First-principles data

Compound  Symmetry  Case  Method  Result
Mn6BSi2  P-62m  AFM, alternating (0001) planes  PBEsol  reflectance at 589 nm 62.03 %; refractive index at 589 nm 2.941; extinction coefficient at 589 nm 3.931; refractive index at 193 nm 2.109; extinction coefficient at 193 nm 2.058
MgPd3 intermetallic  Pmmn  -  r²SCAN  reflectance at 589 nm 58.91 %; extinction coefficient at 589 nm 3.525; refractive index at 193 nm 0.819; extinction coefficient at 193 nm 1.456
TiSn3SSe7  Pm  under biaxial strain of -2.4% in the (001) plane  LDA  reflectance at 589 nm 33.95 %; refractive index at 589 nm 3.421; extinction coefficient at 589 nm 1.083; refractive index at 193 nm 1.317; extinction coefficient at 193 nm 2.505
Zn8S3Se4Te  P4/mmm  -  PBEsol  reflectance at 589 nm 34.94 %; refractive index at 589 nm 3.849; extinction coefficient at 589 nm 0.391; refractive index at 193 nm 1.288; extinction coefficient at 193 nm 2.146
CrMoIr2  P2/m  -  PBEsol  reflectance at 589 nm 64.05 %; refractive index at 589 nm 5.174; refractive index at 193 nm 1.028
MoIr intermetallic  Pnma  -  r²SCAN  reflectance at 589 nm 58.40 %; refractive index at 193 nm 1.237
PdIn  Pm-3m  -  PBEsol  reflectance at 589 nm 48.54 %; refractive index at 589 nm 1.774; extinction coefficient at 589 nm 2.469; refractive index at 193 nm 1.460; extinction coefficient at 193 nm 2.264
CaYPd4Si2P2  P4mm  -  r²SCAN  reflectance at 589 nm 42.59 %; refractive index at 589 nm 2.439; refractive index at 193 nm 1.875; extinction coefficient at 193 nm 1.636
TaIr intermetallic  Pm-3m  -  OFR2  reflectance at 589 nm 52.34 %; refractive index at 589 nm 1.239; extinction coefficient at 589 nm 2.320; refractive index at 193 nm 1.585; extinction coefficient at 193 nm 3.034
B4P2BiSb  P3m1  -  r²SCAN  reflectance at 589 nm 30.63 %; refractive index at 589 nm 3.471; extinction coefficient at 589 nm 0.149; refractive index at 193 nm 1.976; extinction coefficient at 193 nm 3.368
ZrNbCN  Pmma  under biaxial strain of +1% in the (001) plane  AM05  reflectance at 589 nm 35.12 %; refractive index at 589 nm 2.527; extinction coefficient at 589 nm 1.772; refractive index at 193 nm 2.095; extinction coefficient at 193 nm 2.149
NbV7C8  P3m1  -  r²SCAN  reflectance at 589 nm 37.65 %; refractive index at 589 nm 2.800; extinction coefficient at 589 nm 1.877; refractive index at 193 nm 2.221; extinction coefficient at 193 nm 2.723
Hf4ZrRh  P4/mmm  -  r²SCAN  reflectance at 589 nm 50.01 %; refractive index at 589 nm 3.052; extinction coefficient at 589 nm 2.829; refractive index at 193 nm 1.482; extinction coefficient at 193 nm 2.166
Cd2Hg2Se3Te  P3m1  -  r²SCAN  reflectance at 589 nm 25.73 %; refractive index at 589 nm 2.942; extinction coefficient at 589 nm 0.553; refractive index at 193 nm 1.937; extinction coefficient at 193 nm 1.999
indium gallium aluminum antimonide InGa2AlSb4  Ama2  -  PBEsol  reflectance at 589 nm 44.48 %; refractive index at 589 nm 4.032; extinction coefficient at 589 nm 1.931; refractive index at 193 nm 0.733; extinction coefficient at 193 nm 2.099
V6GeSn  Pm-3  under 6 GPa pressure  r²SCAN  reflectance at 589 nm 60.34 %; refractive index at 589 nm 3.536; extinction coefficient at 589 nm 3.885; refractive index at 193 nm 1.778; extinction coefficient at 193 nm 2.041